Simulation summary

Within HSE06 ΔSCF on r2SCAN+rVV10 geometries, a surface Hf atom (bonded to 6 O, and to F of the adsorbate; 1.0 Å below the adsorbate-free surface's top heavy atom; Hf-O 2.06 to 2.27 Å, Hf-adsorbate F 1.99 Å; one of 2 alike) beside reacted NF3 (split into NO (with O from the slab, on O) and 3 × F (on Hf)) on hydroxylated monoclinic HfO2(001), with 7.6 bridging OH per nm² (coverage 0.95 per nm²) (remark: its lab check passed, but had no case like this; its calibration, in a metal, may not carry over; other products may be lower; less sure for a transition metal in a compound) is found to have a core-level Hf 4f7/2 binding energy (from the vacuum level of the adsorbate-free surface, calibrated to one measured line) of 21.91 eV.

heavily doped BAs (F-43m) with 1.56% substitution of As by Te ([Te] = 5.7×10²⁰ cm⁻³) (neutral dopants in a periodic supercell, undoped r2SCAN lattice parameters, without SOC) was studied in r²SCAN (remark: the same calculation in HSE06 missed its lab check), where its calculated change in the band gap on doping (between the host-like band edges) equals -0.030 eV.